r²SCAN on HSE06 geometries run on alpha-quartz O2Si, lithium-nitrogen pair (Li_{i}–N_{O}), charge -1, spin 1/2, about C1 symmetry, nucleus: O with 2 Si at 1.60 to 1.66 Å, 1.66 Å from the atom with the most spin (remark: this charge is never the stable one) finished: oxygen-17 quadrupole coupling constant (QCC) = -5.62 MHz, spin-up minus spin-down electron count in the atom's Voronoi cell = 0.034 electrons
r²SCAN+rVV10 run on rutile SnO2(110) fluorinated to a coverage of 9.3 F atoms/nm², top Sn atom (originally bonded to 5 O and 1 F) carrying 4 HCOO (the surface has 4 F fewer), surface unit cell of 1.29 nm² (remark: a state may be metastable; sensitive to the slab's thickness) finished: atoms-in-molecules (AIM) Bader charge of Sn = 2.55 e, total Bader charge on the ligands = -2.46 e, outward relaxation of the Sn atom = 2.47 Å, minimum Sn-surface bond length = 2.05 Å, number of bonds still linking the Sn atom to the surface = 1
HISS run on zinc-blende GaP in #216, osmium dopant on a gallium site, total magnetic moment 0 μB for q = +1 and 1 μB for q = 0 (remark: such values missed their lab check) finished: structural relaxation energy of the q = +1 state from the atomic positions of the q = 0 state = 0.21 eV, electron–phonon coupling strength (Huang–Rhys factor) in charge state +1, from the geometry of charge state 0 = 11, accepting-mode phonon energy ħΩ for charge state +1, along the +1/0 configuration coordinate = 19 meV, structural relaxation energy of the q = 0 state from the atomic positions of the q = +1 state = 0.22 eV, electron–phonon coupling strength (Huang–Rhys factor) in charge state 0, from the geometry of charge state +1 = 10, accepting-mode phonon energy ħΩ for charge state 0, along the +1/0 configuration coordinate = 19 meV
HSE06 run on oxygen vacancy with incorporated hydrogen near the interface between amorphous Al2O3 and the amorphous InGaZn4O7 beneath it, 0.4 angstroms inside the Al2O3 (amorphous) from interface 2 (remark: one site in one model; the defect moves or rebonds away from this site; the passivant doesn't stay bonded at the defect; includes a wider rearrangement of the stack; not checked against measurements) finished: energy gain on capture of a free H atom (positive if bound) without change of the charge state +1 = 2.83 eV
r²SCAN run on Si2Zr in #63, He_{i} migration, highest-lying saddle-point configuration for helium migration in the [001] direction, with 2 Zr and 4 Si beside the migrating atom (remark: rough, from a coarse k-mesh) finished: V_rel = 9.8 Å3
rev-vdW-DF2 run on Ni-doped Mo(100) (one substitutional dopant, site 1.4 Å below the surface) finished: height of the nickel atom over the uppermost atoms of the pristine surface = -1.90 Å, displacement Δr of Ni from its nominal lattice site = 0.47 Å, minimum Ni–Mo interatomic distance = 2.51 Å, Ni Bader charge = -0.50 e, maximum atomic displacement d_max in the host = 0.77 Å
r²SCAN-D4/SMD//B3LYP-D4 run on neutral Si–Ge bond hydrolysis in Si(GeH3)(OH)2–GeH3 (SiGe cluster model) in water, 4 additional explicit water molecules, pure water, associative mechanism (remark: this method missed its lab check; ωB97M-V's barriers for Ge and SiGe are far above those from measured etch rates) finished: overall free-energy barrier ΔG‡ (25 °C, largest climb from the reactants or any earlier minimum) = 57.3 kJ/mol, base-10 logarithm of the per-bond Eyring rate (s⁻¹) in neat water at 25 °C = 2.7
B3LYP-D4/C-PCM run on third transition state in the aqueous cleavage of the Ge-Ge bond of GeH2(OH)-GeH3 (a cluster model of germanium) by OH⁻ with N(CH3)4⁺, 3 further explicit waters, etchant at 1 mol/L, its parts already together, associative path; at this point: H transfer finished: Ge–Ge_LG distance (LG: leaving group) = 4.222 Å, modulus of the imaginary frequency ωi = 1378 cm^-1